| formula | case | method | remark | initial-state O 1s binding-energy shift (relative to its element's mean in the defect-free film) [eV] | initial-state O 1s binding-energy shift (relative to the same atom without the defect) [eV] |
|---|---|---|---|---|---|
| amorphous InGaZnO₄ quenched at 270 K/ps | O atom (bonded to 3 Ga and 1 Zn; to 2 Ga and 1 Zn without the defect; 2.48 Å from the defect) at interstitial H (charge -1; as H on metal; nearest metals Ga at 1.7 Å, In at 2.0 Å, In at 2.7 Å, Ga at 3.1 Å and Ga at 3.1 Å) | r2SCAN meta-GGA | not checked against measurements; a learned potential made the glass; usually not the lowest form at this charge; without the cell's charged background, about 0.2 eV higher per unit of positive charge; with the core hole its sign may differ | 0.40 | -0.17 |